First-principles data

## 4H-SiC (101̄0), slab thickness 8.0 Å, H-passivated
DFT-LDA results
ionization potential: 4.98 eV